G0W0 from r2SCAN gives monoclinic ZrDyNS₂ (space group C2/m) (gap: G0W0, wavelength: 589, thickness: 500) (remark: 4f levels left out) a theoretical G0W0 band gap to which the spectrum is shifted of 2.50 eV and a theoretical G₀W₀ quasiparticle band gap of 2.50 eV.